Simulation summary

## MoNb₂Ge₂Si₄ in Cm, monoclinic
PET-OMAD-S (machine-learned potential) results
polycrystalline shear modulus in the Voigt-Reuss-Hill approximation: 115.5 GPa
polycrystalline Young's modulus (Hill): 280.0 GPa

## Ge5C3 in P-43m
GFN1-xTB (tight binding) results
polycrystalline shear modulus in the Voigt-Reuss-Hill approximation: 68.82 GPa
polycrystalline Young's modulus (Hill): 173.5 GPa
elastic stiffness c11: 193.8 GPa
elastic stiffness c12: 84.07 GPa
elastic stiffness c44: 80.09 GPa

## Ba₂SrF₆ in P3̄m1, trigonal
DFT (PBE) results
polycrystalline shear modulus in the Voigt-Reuss-Hill approximation: 26.21 GPa
polycrystalline Young's modulus (Hill): 67.86 GPa
elastic stiffness c11: 87.97 GPa
elastic stiffness c12: 38.84 GPa
elastic stiffness c13: 37.71 GPa

## SnSSe in P3m1, trigonal, lattice fixed to that of ZrSSe
PBE+D3(BJ) results
polycrystalline shear modulus in the Voigt-Reuss-Hill approximation: 24.27 GPa
polycrystalline Young's modulus (Hill): 61.52 GPa
elastic stiffness c11: 130.2 GPa
elastic stiffness c12: 38.09 GPa
elastic stiffness c13: 20.46 GPa

## ZnMg₃O₄ in R3̄m, rhombohedral
rigid-ion Morse (force field) results
polycrystalline shear modulus in the Voigt-Reuss-Hill approximation: 103.6 GPa
polycrystalline Young's modulus (Hill): 259.2 GPa
structural energy difference relative to the C2/m form: -0.18 meV atom⁻¹

## Nb₂LiNaO₄ in P3̄m1, trigonal
PET-MAD-S 1.6 (machine-learned potential) results
polycrystalline shear modulus in the Voigt-Reuss-Hill approximation: 93.95 GPa
polycrystalline Young's modulus (Hill): 229.0 GPa
elastic stiffness c11: 341.6 GPa
elastic stiffness c12: 95.64 GPa
elastic stiffness c13: 39.52 GPa
elastic stiffness c33: 228.3 GPa

## Hf₂GeSiO₈ in C2/m, monoclinic
SevenNet-l3i5 (machine-learned potential) results
polycrystalline shear modulus in the Voigt-Reuss-Hill approximation: 118.1 GPa
polycrystalline Young's modulus (Hill): 301.0 GPa
ν (Hill average): 0.275
isotropic aggregate V_P: 7.101 km s⁻¹
polycrystalline shear wave velocity: 3.959 km s⁻¹
elastic Debye temperature θ_D: 594.5 K

## ZrTaC₂ in R3̄m, rhombohedral
PET-OMat-S (machine-learned potential) results
polycrystalline shear modulus in the Voigt-Reuss-Hill approximation: 185.1 GPa
polycrystalline Young's modulus (Hill): 449.6 GPa
elastic stiffness c11: 499.5 GPa
elastic stiffness c12: 133.1 GPa
elastic stiffness c13: 156.2 GPa
elastic stiffness c33: 474.0 GPa